First-principles data

When an interstitial Mg atom (Mg(i)) in monoclinic HfO2 (charge state +2, free-carrier scattering neglected, directionally averaged) is calculated with HSE06 (partly with r²SCAN force constants) + T-matrix and Boltzmann transport (remark: the same calculation in r2SCAN missed its lab check on dopants that give free carriers; the defect's scattering is probably a little low; the host's anharmonic force constants fit less well than usual), the threshold defect concentration (lowering the lattice thermal conductivity at 300 K by 10%) is 4.7e+19 cm⁻³ and the threshold defect concentration (lowering the lattice thermal conductivity at 300 K by 50%) is 7.9e+20 cm⁻³.
We ran r²SCAN + T-matrix and Boltzmann transport on Fe on C's site in 4H-SiC (space group P63mc) (4H polytype, quasi-cubic (k) C site, charge +1, 1 unpaired electron, Fe relaxed off the site, like an interstitial beside a vacancy, no free-carrier scattering, averaged over directions) (remark: this method missed its lab check on dopants that give free carriers; the defect's scattering is probably a little low; leaves out scattering by the defect's spin or reorientation; may not be converged in the phonon mesh) and found that its threshold defect concentration (lowering the lattice thermal conductivity at 300 K by 10%) is 1.5e+18 cm⁻³ and its threshold defect concentration (lowering the lattice thermal conductivity at 300 K by 50%) is 3.3e+19 cm⁻³.
We ran PBEsol (partly with r²SCAN force constants) + T-matrix and Boltzmann transport on vanadium incorporated on the Al sublattice in alpha-Al2O3 (neutral defect with 2 unpaired electrons, directionally averaged) (remark: the same calculation in r2SCAN missed its lab check; leaves out scattering by the defect's spin or reorientation; sensitive to a small gap between the defect's levels) and found that its threshold defect concentration (lowering the lattice thermal conductivity at 300 K by 10%) is 1.1e+20 cm⁻³.
When an interstitial Al atom (Al(i)) in ZnInGaO4 (space group R3m) (ordered host, defect charge +3, carrier scattering of phonons omitted, direction-averaged) is calculated with PBEsol (partly with r²SCAN force constants) + T-matrix and Boltzmann transport (remark: the same calculation in r2SCAN missed its lab check on dopants that give free carriers; the defect's scattering is probably a little low; the real, disordered material conducts heat much less well), the threshold defect concentration (lowering the lattice thermal conductivity at 300 K by 10%) is 1.2e+19 cm⁻³ and the threshold defect concentration (lowering the lattice thermal conductivity at 300 K by 50%) is 2.1e+20 cm⁻³.
When interstitial Cr in zinc-blende GaAs (space group F-43m) (charge +1, 5 unpaired electrons, no free-carrier scattering) is calculated with r²SCAN + T-matrix and Boltzmann transport (remark: this method missed its lab check on dopants that give free carriers; the defect's scattering is probably a little low; leaves out scattering by the defect's spin or reorientation), the threshold defect concentration (lowering the lattice thermal conductivity at 300 K by 10%) is 1e+19 cm⁻³ and the threshold defect concentration (lowering the lattice thermal conductivity at 300 K by 50%) is 1.7e+20 cm⁻³.
When B incorporated on the In sublattice (BIn) in bixbyite In2O3 (space group Ia-3) (In site with C2 symmetry, +2 charge state, B off-center, free-carrier scattering neglected) is calculated with r²SCAN + T-matrix and Boltzmann transport (remark: this method missed its lab check on dopants that give free carriers; the defect's scattering is probably a little low), the threshold defect concentration (lowering the lattice thermal conductivity at 300 K by 10%) is 2.2e+19 cm⁻³ and the threshold defect concentration (lowering the lattice thermal conductivity at 300 K by 50%) is 4e+20 cm⁻³.
When Ni incorporated on the Al sublattice (NiAl) in wurtzite AlN (orientation-averaged, defect charge -1, spin moment 2 μB, neglecting scattering by free electrons and holes) is calculated with PBEsol (partly with r²SCAN force constants) + T-matrix and Boltzmann transport (remark: the same calculation in r2SCAN missed its lab check on dopants that give free carriers; the defect's scattering is probably a little low; leaves out scattering by the defect's spin or reorientation; from a small supercell, whose images affect the defect strongly; sensitive to a small gap between the defect's levels), the threshold defect concentration (lowering the lattice thermal conductivity at 300 K by 10%) is 3e+18 cm⁻³ and the threshold defect concentration (lowering the lattice thermal conductivity at 300 K by 50%) is 5.2e+19 cm⁻³.
We ran HSE06 (partly with r²SCAN force constants) + T-matrix and Boltzmann transport on Br incorporated on the O sublattice (BrO) in β-Ga2O3 (threefold-coordinated O site with two octahedral Ga neighbors, charge state +1, free-carrier scattering neglected, directionally averaged) (remark: the same calculation in r2SCAN missed its lab check on dopants that give free carriers; the defect's scattering is probably a little low) and found that its threshold defect concentration (lowering the lattice thermal conductivity at 300 K by 10%) is 5.1e+19 cm⁻³ and its threshold defect concentration (lowering the lattice thermal conductivity at 300 K by 50%) is 9.4e+20 cm⁻³.
When I at a substitutional site (ISi) in c-Si (q = +2, 1 unpaired spin, without phonon-carrier scattering) is calculated with HSE06 (partly with r²SCAN force constants) + T-matrix and Boltzmann transport (remark: the same calculation in r2SCAN missed its lab check on dopants that give free carriers; leaves out scattering by the defect's spin or reorientation; from a small supercell, whose images affect the defect strongly), the threshold defect concentration (lowering the lattice thermal conductivity at 300 K by 10%) is 1.5e+18 cm⁻³ and the threshold defect concentration (lowering the lattice thermal conductivity at 300 K by 50%) is 3.5e+19 cm⁻³.
When interstitial Fe in wurtzite ZnO (space group P63mc) (charge +2, 4 unpaired electrons, no free-carrier scattering, averaged over directions) is calculated with r²SCAN + T-matrix and Boltzmann transport (remark: this method missed its lab check on dopants that give free carriers; the defect's scattering is probably a little low; leaves out scattering by the defect's spin or reorientation), the threshold defect concentration (lowering the lattice thermal conductivity at 300 K by 10%) is 9e+18 cm⁻³ and the threshold defect concentration (lowering the lattice thermal conductivity at 300 K by 50%) is 1.3e+20 cm⁻³.
When an interstitial Cl atom (Cl(i)) in cubic BAs (+1 charge state, excluding phonon scattering by free carriers) is calculated with HSE06 (partly with r²SCAN force constants) + T-matrix and Boltzmann transport (remark: the same calculation in r2SCAN missed its lab check on dopants that give free carriers; from a small supercell, whose images affect the defect strongly; rough, as an atom is too loosely held to be harmonic), the threshold defect concentration (lowering the lattice thermal conductivity at 300 K by 10%) is 4.8e+17 cm⁻³ and the threshold defect concentration (lowering the lattice thermal conductivity at 300 K by 50%) is 5.1e+18 cm⁻³.
We ran PBEsol (partly with r²SCAN force constants) + T-matrix and Boltzmann transport on an interstitial Al atom (Al(i)) in B1 MgO (+1 charge state, excluding phonon scattering by free carriers) (remark: the same calculation in r2SCAN missed its lab check on dopants that give free carriers; the defect's scattering is probably a little low) and found that its threshold defect concentration (lowering the lattice thermal conductivity at 300 K by 10%) is 9.9e+18 cm⁻³ and its threshold defect concentration (lowering the lattice thermal conductivity at 300 K by 50%) is 1.3e+20 cm⁻³.
We ran PBEsol (partly with r²SCAN force constants) + T-matrix and Boltzmann transport on an interstitial As atom (As(i)) in wurtzite BeO (charge state +3, free-carrier scattering neglected, directionally averaged) (remark: the same calculation in r2SCAN missed its lab check on dopants that give free carriers; the defect's scattering is probably a little low) and found that its threshold defect concentration (lowering the lattice thermal conductivity at 300 K by 10%) is 2.5e+18 cm⁻³ and its threshold defect concentration (lowering the lattice thermal conductivity at 300 K by 50%) is 2.9e+19 cm⁻³.
When Mo incorporated on the In sublattice (MoIn) in wurtzite InN (space group P6_3mc) (charge state +3, free-carrier scattering neglected, directionally averaged) is calculated with PBEsol (partly with r²SCAN force constants) + T-matrix and Boltzmann transport (remark: the same calculation in r2SCAN missed its lab check on dopants that give free carriers; the defect's scattering is probably a little low; the change in the bonds probably reaches beyond the atoms calculated; from a small supercell, whose images affect the defect strongly; the host's gap nearly or wholly closes in this functional), the threshold defect concentration (lowering the lattice thermal conductivity at 300 K by 10%) is 4.4e+18 cm⁻³ and the threshold defect concentration (lowering the lattice thermal conductivity at 300 K by 50%) is 7.3e+19 cm⁻³.
When Al incorporated on the Zn sublattice (AlZn) in ZnTe (space group F-43m) (+1 charge state, excluding phonon scattering by free carriers) is calculated with HSE06 (partly with r²SCAN force constants) + T-matrix and Boltzmann transport (remark: the same calculation in r2SCAN missed its lab check on dopants that give free carriers; the defect's scattering is probably a little low), the threshold defect concentration (lowering the lattice thermal conductivity at 300 K by 10%) is 9.7e+19 cm⁻³.